Computed values

scission of surface-bound CH$_{2}$NC into surface-bound CH$_{2}$ and CN on the Ni/Si termination of NiSi(111) by harmonic transition-state theory on RPBE//rev-vdW-DF2 (remark: the surface itself rearranges) -> log₁₀(k_−1/s⁻¹), reverse step, per site with θ = 1 for each reacting adsorbate, T = 300 °C -1.3
Σ3 (111)[1$\bar{1}$0] symmetric tilt CSL boundary in CsCl-type NiAl with Ni substituted by Mg, Ni substitutional site, 1.2 Å off the boundary plane, 1 solute/0.57 nm² by r2SCAN (remark: not checked against measurements) -> ΔE$_{seg}$ from a substitutional site in bulk NiAl (negative = attractive) -0.24 eV
zero-bias junction of FE Hf$_{0.5}$Zr$_{0.5}$O$_{2}$(001) (Pca2_1) with O-terminated RuO$_{2}$(100) on both sides, 8 cation planes thick, ordered alloy, rutile RuO2 strained to fit the film, abrupt single-domain model, polarization counted from cubic fluorite, with 1/2 O added for each outermost cation at its top interface, polarized toward the top interface, at the interface that the polarization points away from by r²SCAN+rVV10 (remark: not checked against measurements) -> areal number density of film O to electrode Ru contacts 7.6 per nm², shortest O(film)–Ru(electrode) distance 1.78 Å, avg. contact length, film O to electrode Ru 1.88 Å, areal number density of film Hf to electrode O contacts 6.3 per nm², shortest Hf(film)–O(electrode) distance 2.16 Å, avg. contact length, film Hf to electrode O 2.39 Å
Hf(NEtMe)4 adsorbed on bare Al(111), molecularly adsorbed at 0.69 per nm² by vdW-DF2 (remark: the same calculation in r2SCAN+rVV10 missed its lab check) -> adsorption energy (negative if bound) -0.81 eV
BAs (F-43m) with Si on 6.25% of the As sites (2.3×10²¹ cm⁻³), periodic array of neutral dopants, at the undoped r2SCAN lattice, no spin-orbit coupling by LAK on r²SCAN geometries (remark: not checked against measurements) -> doped-to-undoped band velocity ratio at the Fermi surface, corrected for supercell band folding 0.98, spectral weight retained by the unfolded band at E$_{F}$ 90 %, fraction of the band's weight on silicon at the Fermi surface 6.0 %, wavefunction weight of the undoped band on the replaced atom at k$_{F}$ 3.4 %
(001)-oriented tetragonal P4mm PbTiO$_{3}$ sandwiched between SrO-terminated SrRuO$_{3}$(001) (bottom) and Pd(001) (top), with the electrodes shorted, 17 cation planes thick, ending in TiO2, cubic perovskite SrRuO3 and fcc Pd strained to fit the film, abrupt single-domain model by r²SCAN+rVV10 (remark: not checked against measurements; sensitive to spin; a band edge is near the Fermi level in r2SCAN+rVV10, so carriers may spill into the film; carriers spilled into the film in r2SCAN+rVV10, so barriers and fields reflect a pinned band edge, not the interface) -> Δ[(φ$_{n}$,top + φ$_{n}$,bottom)/2] between polarization states (up − down) 0.45 eV
bare W(110) surface, one impact of a neutral 50 eV Ar atom, incident axis tilted 30° from the surface normal, two top-layer W atoms 1.73 and 0.96 Å off axis, slab T = 0 K, depth from the top host atom (+ below, − above) by r²SCAN molecular dynamics (remark: one trajectory, not a mean) -> PE gain (t = 26.8 fs) 24.83 eV, PE gain (t = 29.2 fs) 33.30 eV, PE gain (t = 43 fs) 9.13 eV, PE gain (t = 57.1 fs) 13.34 eV, PE gain (t = 77 fs) 14.48 eV, PE gain (t = 90.1 fs) 13.56 eV
cleavage of the Ti-O bond in Ti(OSiH$_{3}$)$_{2}$(OH)-OSiH$_{3}$ (a model cluster for Ti silicate) by aqueous HF, 3 extra explicit H2O, [etchant] = 1 M, incoming ligand coordinates to the metal first by r²SCAN-D4/SMD//B3LYP-D4 (remark: this method missed its lab check; includes the metal's uptake of water; the metal may hold too few waters; forms with a further bridge, which can be much lower, were left out) -> ΔG$_{RC}$ relative to isolated reactants (T = 25 °C) 0.0 kJ mol⁻¹, free energy of TS1 (Ti–F formation with H transfer) relative to the isolated reactants at 25 °C 23.6 kJ mol⁻¹, relative free energy ΔG of IM1 at 25 °C (bond still intact, new ligand other than water at the metal centre, separated reactants taken as zero) -31.3 kJ mol⁻¹, TS2 free energy referenced to the free reactants (H-transfer step, T = 25 °C) 3.8 kJ mol⁻¹, Gibbs free energy of the second intermediate (bond intact, new non-water ligand on the metal) relative to the separated reactants at 25 °C -5.6 kJ mol⁻¹, G$_{rel}$ of the 3rd TS (Ti-O bond-breaking step, T = 25 °C, zero at isolated reactants) 14.7 kJ mol⁻¹
OH-covered monoclinic HfO$_{2}$($\bar{1}$11) (2.3 terminal OH nm⁻², 2.3 bridging OH nm⁻²), band of the bend of OH bonded to two Hf (the higher in wavenumber of 2 such; 2 modes per cell) at the reacting site before the step O-H* + MoOCl4 → O-MoOCl3* + HCl, 1.3 nm² supercell by PBEsol (remark: such values missed their lab check in r2SCAN+rVV10; other bonds also changed, which the equation doesn't show) -> intensity-weighted average harmonic wavenumber 1139 cm-1
O interstitial in amorphous Ga-Zn-O (Ga:Zn = 2:1), at a site where it rests at charge 0 as a peroxide ion, with O bonded to Ga at 1.95 Å, Zn at 2.03 Å, Ga at 2.03 Å, and O bonded to Ga at 1.99 Å, Zn at 2.22 Å by HSE06 (remark: a learned potential made the glass; not checked against measurements, and a related check on crystals missed; the RPA puts such levels lower in energy; one site in one model; includes a lasting rearrangement of the glass) -> E$_{CBM}$ - E(0/-2) 1.77 eV
Si$_{0.5}$Ge$_{0.5}$(100)(2×1) with one Cl per dimer atom, etch step Cl(g) → Cl (on its neighbour Si), with none of the surface's bonds parted (the first reaction of Cl• near the Ge-Si back bond of (*Si)2(*SiCl)GeCl), near the site: one Si atom starts bonded to Si at 2.35, Ge at 2.38, Ge at 2.40, Ge at 2.40 Å, 1.22 nm² cell by RPBE//r²SCAN+rVV10 (remark: r2SCAN+rVV10 missed its lab check on barriers; another bond may react more easily; its electronic state is in doubt; one random arrangement of the alloy; semilocal DFT tends to lower or remove radicals' barriers; the etchant has already bound at the start; the saddle may be that of another motion; without the halogen atom's spin-orbit coupling) -> saddle-point energy relative to the separated reactants -1.00 eV
surface reaction CCCH$_{2}$CH$_{2}$C(O)O(ads) + O(ads) → CCCH$_{2}$CHC(O)O(ads) + OH(ads) on Ir(100) by harmonic transition-state theory on optB88-vdW//rev-vdW-DF2 (remark: the same calculation in rev-vdW-DF2 missed its lab check on barriers; the barrier may be too low, as DFT didn't follow the whole path) -> base-10 logarithm of the per-site forward rate constant in s⁻¹ at 200 °C and unit coverages -0.5, base-10 logarithm of the per-site forward rate constant in s⁻¹ at 300 °C and unit coverages 1.7, base-10 logarithm of the per-site forward rate constant in s⁻¹ at 400 °C and unit coverages 3.3, log₁₀(k_−1/s⁻¹), reverse step, per site with θ = 1 for each reacting adsorbate, T = 300 °C 3.0
a-InGaZnO (In:Ga:Zn = 1:4:1), Ga atom (bonded to 4 O; 3.71 Å from the defect) at an O vacancy holding one H (charge +1; as H on metal; the missing O was bonded to 1 In, 2 Ga and 1 Zn; nearest metals Ga at 1.8 Å, In at 2.3 Å, Ga at 2.8 Å, Zn at 2.9 Å and Zn at 3.2 Å) by r2SCAN (remark: such values missed their lab check; a learned potential made the glass) -> ⁷¹Ga QCC (C_Q) 33.0 MHz, asymmetry η$_{Q}$ of the quadrupole coupling tensor 0.23
zircon-type HfSiO$_{4}$, Si-on-Hf antisite defect next to a N-on-O substitution, charge 0, spin 1/2, about Cs symmetry, nucleus: O with 1 Si at 1.59 Å and 1 Hf at 1.99 Å, 2.83 Å from the atom with the most spin, mean of 2 alike by HSE06 -> a$_{iso}$(¹⁷O) -1.93 MHz, uniaxial hyperfine constant b of the oxygen-17 nucleus (A∥ = a + 2b) -1.55 MHz, ¹⁷O quadrupole coupling constant -3.71 MHz, asymmetry of the EFG tensor 0.27, Voronoi atomic spin population ρ 0.006 electrons, PAW-sphere p spin population of the atom 0.006 electrons
H in place of one Si atom 2.8 Å below the Si/Ti-terminated C54-TiSi2(131) surface, axes a < b < c, H sits at the side of the vacancy, whose formation is included by rev-vdW-DF2 (remark: this method missed its lab check on pure metals; metastable, as a structure with a displaced host atom lies lower) -> H-for-Si substitution energy vs. ½ H$_{2}$(g) and bulk Si 2.07 eV, segregation energy ΔE$_{seg}$ referenced to a like site 4.6 Å beneath the surface (negative values favour this site) -0.08 eV
gaseous Ni(hfac)2(MeCN)2, from the crystal with space group Cmce, 2 formula units per primitive cell by r²SCAN on an unrelaxed geometry taken from a crystal -> energy of the S = 0 state relative to the S = 1 state 178 kJ mol⁻¹